With DFT (r2SCAN), we obtain for the (101) surface of chalcopyrite BeSnAs2 (space group I-42d) (ending in half a plane of Be over As) a mean surface energy of 0.98 J/m² and a mean tensile surface stress averaged over directions of 0.9 N/m.
With DFT (r2SCAN), we obtain for a (101)-oriented surface of Y5Al2Sb (yttrium aluminum antimonide) (space group I4/mcm, No. 140) (terminated by Y over Y and Al and, on the other side, terminated by Y over Al) a mean surface energy of 1.19 J/m² and a mean tensile surface stress averaged over directions of 0.7 N/m.